First-principles data

Crystal; System; Method; Magnetic moment within the H's atomic spheres (at 1.75 fs) [μB]; Magnetic moment within the H's atomic spheres (at 3.84 fs) [μB]; Magnetic moment within the H's atomic spheres (at 6.77 fs) [μB]; Magnetic moment within the H's atomic spheres (at 13.08 fs) [μB]; Magnetic moment within the H's atomic spheres (at 27.53 fs) [μB]
Si(111), with one CH3 on each top Si atom; recoil ejection of H from the surface, outermost H atom with 1 H-C bond to the surface, 5.272 eV recoil along the outward surface normal, 1.15 nm² cell, 0 K, single trajectory; r2SCAN molecular dynamics; 0.00; 0.00; 0.24; 0.34; 0.38